Computed values

- Cs2TeSeS (Cm): DFT-r2SCAN formation energy -0.99 eV/atom
- SrCs2Cl4 (#55): r²SCAN+rVV10 formation energy -2.57 eV/atom
- CaO2 (#64): DFT-r2SCAN formation energy -2.13 eV/atom; vs experiment: CaO2 (tetragonal, I4/mmm): formation enthalpy = -659 kJ/mol
- RaGe2Br6 (#65): r²SCAN+rVV10 formation energy -1.13 eV/atom
- K2AgNbO4 (Pmm2): DFT-r2SCAN formation energy -2.06 eV/atom
- InBiAg2Te4 (#121): r²SCAN+rVV10 formation energy -0.16 eV/atom
- ThC2 (#139): vdW-DF3-opt2 formation energy -0.31 eV/atom; vs experiment: ThC2 (monoclinic, C2/c): formation enthalpy = -117.2 kJ/mol, or -0.4049 eV/atom (298 K)
- RhK3As (#129): DFT-r2SCAN formation energy -0.34 eV/atom
- Pb6B10O21 (P-1): DFT-r2SCAN formation energy -2.21 eV/atom
- CdBiO2I (#63): r²SCAN+D4 formation energy -1.16 eV/atom
- AlSeCl (Pnma): r²SCAN+rVV10 formation energy -1.38 eV/atom
- Li5La2Y (P4/mmm): DFT-r2SCAN formation energy 0.04 eV/atom
- CsHgBr3 (P3121): r²SCAN+rVV10 formation energy -1.19 eV/atom
- Cu2YNaO4 (#123): DFT-HSE06 formation energy -1.76 eV/atom
- Sr2CaCd2 (I4/mmm): DFT-PBEsol formation energy -0.27 eV/atom
- D022 Ni3Ta: DFT-r2SCAN formation energy -0.34 eV/atom
- ThTe (#194): r²SCAN+rVV10 formation energy -1.25 eV/atom
- marcasite-type NiSb2: DFT-r2SCAN formation energy -0.19 eV/atom; vs experiment: formation enthalpy = -74.1 kJ/mol (ε)
- Dy3Al3O8(CO3) (P63/mcm), no spin: DFT-r2SCAN formation energy -3.11 eV/atom
- AuLi2PSe4 (#82): DFT-r2SCAN formation energy -0.57 eV/atom
- InYLa2 (#123): DFT-r2SCAN formation energy -0.36 eV/atom
- InBaKBr4 (#62): r²SCAN+rVV10 formation energy -1.82 eV/atom
- TaLi2NaS4 (#121): DFT-r2SCAN formation energy -1.35 eV/atom
- ordered NaMg0.5Cd0.5F3 (#146): DFT-r2SCAN formation energy -3.07 eV/atom
- BaZn2F6 (P-31m): DFT-r2SCAN formation energy -3.12 eV/atom
- Lu3BO12C3 (#167): DFT-r2SCAN formation energy -2.60 eV/atom
- Na2Ge3P3 (#12): DFT-r2SCAN formation energy -0.32 eV/atom
- ScNb3O6 (P6322): DFT-r2SCAN formation energy -2.95 eV/atom
- alpha-BiF3: DFT-r2SCAN formation energy -2.39 eV/atom; vs experiment: formation enthalpy = -910.4 kJ/mol (cubic, 298 K)
- TlKF2 (#166): DFT-r2SCAN formation energy -2.38 eV/atom
- NiAs-type BaO: DFT-HSE06 formation energy -2.43 eV/atom; vs experiment: BaO (Fm-3m): formation enthalpy = -554 kJ/mol, or -2.87 eV/atom (298 K)
- 2H-MoSeS (#186): DFT-r2SCAN formation energy -0.86 eV/atom